First-principles data

According to r²SCAN+rVV10, the (001) surface of NaSn6Ge24MoTe32 (P1) has a specific surface energy of 0.37 J/m2.
According to r²SCAN, tetragonal Ba$_4$Ti$_6$O$_{13}$N (I4/mmm) has a bulk modulus B$_0$ of 154 GPa.